Crystal & Symmetry & System & Functional & Result \\
\hline
Ga$_3$AlAsP$_3$ & R3m & - & GGA-PBEsol & mean electron mass 0.33 electron masses \\
ScBi2AlO6 & R3 & - & GGA-PBE & calculated smallest direct gap 3.058 eV \\
Al3V3N8 & Pm & - & SCAN & calculated smallest direct gap 1.062 eV \\
SnZrTe$_4$ & P2/m & +3% [001] uniaxial strain, lateral dimensions fixed & PBE+D3(BJ) & mean distance to the nearest neighbour 2.917 Å; shortest distance from Te to its first shell of neighbours 2.895 Å; longest distance from Te to its first shell of neighbours 3.083 Å \\